DFT results

Formula & Symmetry & System & Theory & Remark & Smallest-magnitude principal value of the ⁷³Ge hyperfine tensor [MHz] & ⁷³Ge principal hyperfine coupling constant of intermediate magnitude [MHz] & ⁷³Ge A-tensor eigenvalue of largest magnitude [MHz] \\
\hline
α-quartz GeO2 & P3121 & Al on Ge's site, charge +1, spin 1, about C2 symmetry, nucleus: Ge with 4 O at 1.71 to 1.86 Å, 1.86 Å from the atom with the most spin, mean of 2 alike & HSE06 & the isotropic part lacks core polarization & 5.46 & 5.74 & 6.15 \\
zinc-blende SiGe & F-43m & Ga on Si's site next to interstitial H, an ordered alloy, charge -1, spin 1/2, about Cs symmetry, nucleus: Ge with 4 Si at 2.39 to 2.40 Å, 5.81 Å from the atom with the most spin & HSE06 & this charge is never the stable one; probably depends on the cell's size; the isotropic part lacks core polarization & -18.0 & -18.1 & -18.7 \\
diamond-cubic Ge & - & complex formed by a vacancy and an interstitial H atom, at the measured lattice, charge -2, spin 1/2, about Cs symmetry, nucleus: Ge with 3 Ge at 2.47 to 2.54 Å and 1 H at 2.64 Å, with the most spin, mean of 2 alike & HSE06 & probably depends on the cell's size; sensitive to the k-mesh; the isotropic part lacks core polarization & -165 & -167 & -187 \\